Simulation summary

compound; space group; case; theory; remark; result
interstitial H atom near the interface of an Al2O3 layer on Si(001); -; 0.8 Å into the amorphous Al2O3 from interface 2, the lower (001) face of Si against Al2O3, bonded to 1 O at charge +1, bonded to 1 Si at charge -1, Fermi level at the VBM of Si, against H2 molecules; HISS; "one site in one model; not checked against measurements"; ΔEf, charge state +1 -0.09 eV
In3AlAs4; P-43m; Mn on In's site, an ordered alloy; DD-RSH-CAM; this method missed its lab check; "highest stable charge state 0.00 e; q_min (lowest stable charge state) -1 e"
amorphous In-Ga-Zn oxide (In:Ga:Zn = 2:1:1); -; "O atom (bonded to 3 In; 2.98 Å from the defect) at an O vacancy with one H 2.6 Å away (charge -1; as H on metal; the missing O was bonded to 3 In; the metals nearest to the vacant site are In at 1.7 Å, In at 1.8 Å, In at 2.3 Å, In at 3.1 Å and Ga at 3.4 Å)"; HSE06 on r2SCAN geometries; "such values missed their lab check; a learned potential made the glass; it may ionize in a larger cell; metals trap two of the electrons, and in HSE06 such forms are almost never as stable as charge +1"; ¹⁷O QCC (C_Q) 4.75 MHz
amorphous mixed oxide of indium, gallium and zinc in the atomic proportions 4:1:1; -; "O atom (bonded to 2 In, 1 Ga and 1 Zn; 2.69 Å from the defect) at interstitial H (charge +1; as a hydroxyl; nearest metals In at 2.7 Å, Zn at 2.7 Å, Zn at 2.8 Å, In at 2.8 Å and In at 2.9 Å)"; LAK on r2SCAN geometries; "such values missed their lab check; a learned potential made the glass"; ¹⁷O QCC (C_Q) -2.84 MHz
hydroxylated tetragonal SrTiO3(001) surface with SrO termination in reconstructed form, carrying OH that bridge two Sr and lattice OH, after 5.0 OH per nm² were exchanged for F; -; A = 1.21 nm² per surface cell; RPBE//r2SCAN+rVV10; -; vacuum level offset between the modified and unmodified surfaces (modified minus unmodified), referenced to the bulk-like region of the slab 1.28 eV
amorphous indium zinc oxide with an atomic In:Zn ratio of 2:1; -; "O atom (bonded to 2 In and 1 Zn; to 3 In and 1 Zn without the defect; 1.93 Å from the defect) at an O vacancy (charge +2; the missing O was bonded to 4 In and 1 Zn; nearest metals In at 2.3 Å, In at 2.3 Å, Zn at 2.4 Å, In at 2.4 Å and In at 2.5 Å)"; HSE06 on r2SCAN geometries; "such values missed their lab check; a learned potential made the glass"; ¹⁷O QCC (C_Q) 4.83 MHz
amorphous In-Ga-Zn oxide (In:Ga:Zn = 2:3:1); -; "O atom (of a hydroxyl; neighbours Ga at 1.93 Å (which has 4 O), Ga at 2.17 Å (5 O); H at 0.971 Å; 0.97 Å from the defect) at interstitial H (charge +1; as a hydroxyl; nearest metals Ga at 2.4 Å, Ga at 2.7 Å, Ga at 2.7 Å, Ga at 3.4 Å and In at 3.5 Å), 1 eV broadening, energy scale calibrated to ZnO's measured peak"; LAK with a full core hole on r2SCAN geometries; "such values missed their lab check; a learned potential made the glass"; "O K-edge absorption onset at a cross section of 0.25 Mb 533.95 eV; absorption-weighted mean photon energy ⟨E⟩ at the O K edge from 528 to 548 eV 539.17 eV; O K-edge XAS peak position (1st of 3 peaks) 536.3 eV; O K-edge XAS peak position (peak 2 of 3) 539.6 eV; oxygen K-edge NEXAFS peak position (3rd peak out of 3) 543.7 eV"
cubic Sc2O3; Ia-3; Al on Sc's site next to interstitial H, charge +1, on the Sc site with 6 O at 2.12 Å, atom: O with 1 H at 0.99 Å, 1 Al at 2.06 Å, 3 Sc at 2.24 to 2.39 Å and 1 O at 2.60 Å, 1.0 Å from the defect; PBEsol ΔSCF on r2SCAN geometries; such values missed their lab check; ΔEB(O 1s) relative to the perfect crystal 2.23 eV
oxidation of the In–P bond in the InP cluster model In(OH)2(H2O)-PH2 by H2O2 in aqueous solution; -; stepwise oxidative pathway, 1 M etchant, 6 added explicit waters; r2SCAN-D4/SMD//B3LYP-D4; "this method missed its lab check; the change with temperature is unreliable; the metal has fewer neighbors than in many solids, so may react far more easily than its film; the metal may hold too few waters; ωB97M-V's barriers on metals are below measured ones"; lg(k/s⁻¹) per bond from Eyring theory at 80 °C and c(etchant) = 1 mol/L 3.8
W2C; P-31m; Mg migration by the vacancy mechanism, on W's site, paired with a vacancy of W; r2SCAN; "not checked against measurements; activation energies built on it missed their lab check"; "migration barrier within the (001) plane 3.19 eV; Em (3D), upper bound 3.30 eV; maximum saddle-point energy of the dopant-moving jumps, with the lowest dopant–vacancy pair as zero 1.48 eV"
GeS2 with an amorphous structure; -; reaction S-S + CH3OH → S-OCH3 + H-S of one molecule with one S-S bond, minimum from a search over such bonds; r2SCAN on r2SCAN+rVV10 geometries; "the same calculation in r2SCAN+rVV10 missed its lab check on reaction energies; a learned potential made the glass"; ΔE_rxn (vs. free molecule + empty glass, negative = favourable) 0.83 eV
YAl3N4 (yttrium aluminum nitride); No. 8; rhodium on the yttrium site, atomically ordered alloy, each species in equilibrium with its pure elemental phase; r2SCAN with HSE06 band edges; not checked against measurements; "E_form (EF at midgap) 4.72 eV; most stable charge state with the Fermi level at midgap 1 e"